Calculated properties

| compound | space group | method | result |
|---|---|---|---|
| Ba5TiN4F2 | Amm2 | r²SCAN | elastic constant (C44) 12.9 GPa; elastic constant (C55) 17.3 GPa; elastic constant (C66) 20.0 GPa |
| tetragonal barium hafnium zirconium nitride (Ba<sub>2</sub>HfZrN<sub>4</sub>) | P4mm, No. 99 | r²SCAN | elastic constant (C11) 168 GPa; elastic constant (C12) 121 GPa; elastic constant (C13) 73.5 GPa; elastic constant (C33) 137 GPa; elastic constant (C44) 36.0 GPa; elastic constant (C66) 106 GPa |
| orthorhombic Ca<sub>4</sub>CuAg<sub>3</sub> intermetallic | Pmm2, No. 25 | r²SCAN | elastic constant (C44) 22.8 GPa; elastic constant (C55) 17.7 GPa; elastic constant (C66) 22.2 GPa |
| cubic Co<sub>28</sub>Ni intermetallic | I-43m, No. 217 | r²SCAN | elastic constant (C11) 354 GPa; elastic constant (C12) 150 GPa; elastic constant (C44) 53.5 GPa |
| monoclinic Ba<sub>5</sub>LaPd<sub>4</sub> intermetallic | C2/m, No. 12 | r²SCAN | elastic constant (C44) 10.6 GPa; elastic constant (C55) 8.7 GPa; elastic constant (C66) 10.1 GPa; elastic constant (C15) 2.2 GPa; elastic constant (C25) -1.6 GPa; elastic constant (C35) -2.8 GPa |
| hexagonal gallium aluminum telluride (GaAlTe<sub>2</sub>) | P-6m2, No. 187 | r2SCAN+rVV10 | elastic constant (C11) 78.7 GPa; elastic constant (C12) 21.0 GPa; elastic constant (C13) 9.0 GPa; elastic constant (C33) 27.8 GPa; elastic constant (C44) 8.7 GPa |
| Pd9Al2Te | P4/mmm | r²SCAN | elastic constant (C11) 208 GPa; elastic constant (C12) 145 GPa; elastic constant (C13) 150 GPa; elastic constant (C33) 201 GPa; elastic constant (C44) 62.3 GPa; elastic constant (C66) 67.7 GPa |
| V(PO4)F | C2/c | r2SCAN+U | elastic constant (C46) -8.0 GPa |
| Ni7Cu4Zn | P-1 | r²SCAN | elastic constant (C11) 322 GPa; elastic constant (C12) 140 GPa; elastic constant (C13) 112 GPa; elastic constant (C22) 311 GPa; elastic constant (C23) 111 GPa; elastic constant (C33) 343 GPa |
| orthorhombic yttrium gold aluminum silicide (Y<sub>2</sub>Au<sub>5</sub>Al<sub>8</sub>Si<sub>2</sub>) | Cmmm, No. 65 | r²SCAN | elastic constant (C11) 163 GPa; elastic constant (C12) 98.4 GPa; elastic constant (C13) 82.8 GPa; elastic constant (C22) 173 GPa; elastic constant (C23) 90.9 GPa; elastic constant (C33) 157 GPa |
| orthorhombic CrFe<sub>5</sub>Ir<sub>6</sub> intermetallic | Immm, No. 71 | r²SCAN | elastic constant (C11) 359 GPa; elastic constant (C12) 217 GPa; elastic constant (C13) 156 GPa; elastic constant (C22) 341 GPa; elastic constant (C23) 222 GPa; elastic constant (C33) 354 GPa |
| monoclinic Y<sub>6</sub>As<sub>5</sub>Se | C2/m, No. 12 | r²SCAN | elastic constant (C46) 18.4 GPa |